rutile SnO2 (P42/mnm)
functional: PBEsol
bulk elastic modulus: 194 GPa
experiment: bulk modulus 205 GPa

cubic SbO (Pm-3m)
functional: PET-OMat-S (machine-learned potential)
bulk elastic modulus: 108 GPa

cubic nickel (Fm-3m)
functional: EAM (force field)
bulk elastic modulus: 180 GPa
experiment: bulk modulus 186 GPa (fcc)

KBiTe2 (R-3m)
functional: PBE
bulk elastic modulus: 25 GPa

Ti (Fm-3m)
functional: PET-OMat-S (machine-learned potential)
bulk elastic modulus: 85 GPa
experiment: Ti (hcp, P63/mmc): bulk modulus 110 GPa

cubic PbCdO3 (Pm-3m)
functional: MACE-MPA-0 (machine-learned potential)
bulk elastic modulus: 97 GPa

trigonal Al4TeSe2S (P3m1)
functional: r²SCAN+rVV10
bulk elastic modulus: 30 GPa

PtAgSn2 (P-3m1)
functional: PET-OMat-S (machine-learned potential)
bulk elastic modulus: 67 GPa

rock salt indium nitride, on the lattice of ScN
functional: LDA
bulk elastic modulus: 340 GPa
experiment: InN (rock-salt, Fm-3m): bulk modulus 163 GPa (high-pressure phase, zero-pressure value, energy-dispersive XRD)

monoclinic ZnCdMg6Se8 (C2/m)
functional: MACE-MPA-0 (machine-learned potential)
bulk elastic modulus: 62 GPa

tetragonal hafnium dihydride
functional: PBEsol
bulk elastic modulus: 157 GPa

NaCu3O2 (R-3m)
functional: SevenNet-0 (machine-learned potential)
bulk elastic modulus: 69 GPa

orthorhombic SnPb3Te4 (Cmmm)
functional: r2SCAN
bulk elastic modulus: 42 GPa

CoPd3GeSi3 (Pm)
functional: PET-OMat-S (machine-learned potential)
bulk elastic modulus: 148 GPa

3C-aluminum nitride
functional: PBEsol+D3(BJ)
bulk elastic modulus: 208 GPa
experiment: AlN (wurtzite, P63mc): bulk modulus 208 GPa

Mg10TlCd (C2)
functional: PET-MAD-S 1.6 (machine-learned potential)
bulk elastic modulus: 40 GPa

monoclinic BiSn3Ni3 (Cm)
functional: SevenNet-0 (machine-learned potential)
bulk elastic modulus: 92 GPa

Au2PdNiSi4 (Pm)
functional: MACE-MPA-0 (machine-learned potential)
bulk elastic modulus: 120 GPa

Sc2GaAlO6 (R3)
functional: MACE-MPA-0+D3(BJ) (machine-learned potential)
bulk elastic modulus: 194 GPa

orthorhombic GeSc2Te4 (Cccm)
functional: PET-OMAD-S (machine-learned potential)
bulk elastic modulus: 48 GPa

tetragonal CoBa2HgO4 (P4/mmm)
functional: SevenNet-l3i5 (machine-learned potential)
remark: doubtful: it relaxed to a cell whose proportions differ from the given one's by over 8%
bulk elastic modulus: 62 GPa

tetragonal ZrNbPb2O6 (P4/mmm)
functional: SevenNet-l3i5 (machine-learned potential)
bulk elastic modulus: 152 GPa

tetragonal VSr2LuO6 (P4/mmm)
functional: PET-MAD-S 1.6 (machine-learned potential)
bulk elastic modulus: 138 GPa

face-centered cubic gold
functional: PBE
bulk elastic modulus: 141 GPa
experiment: bulk modulus 171.7 GPa (cubic, 298 K, adiabatic)